Calculated properties

LaCuO3 (space group R-3c) (double counting: following, kelvin: 600) was studied in r2SCAN+DMFT at 600 K, paramagnetic, where its energy gap from paramagnetic DMFT equals 0.0 eV. Within r2SCAN+rVV10, orthorhombic BiNi2Mg (space group Amm2) (remark: the magnetic order is undecided) is found to have a net magnetic moment μ of 0.0 μB/atom.